Calculated properties

- dried amorphous SiO2, with strained, exposed Si and 1.4 free OH per nm², C atom (bonded to 3 H and N; one of 2 alike) of intact adsorbed HNMe2, coverage 0.69 per nm²: r2SCAN on r2SCAN+rVV10 geometries (remark: one small patch, and a learned potential made the glass; the surface is metastable, as it has a lower form) ground-state QTAIM charge of C 0.31 e, q$_{Bader}$(C) with the core hole (hole charge included) -0.77 e, Bader electron gain ΔN of the adsorbate in response to core ionization (overestimates the transferred charge) 0.10, difference between the highest and lowest initial-state C 1s shifts of like atoms 0.09 eV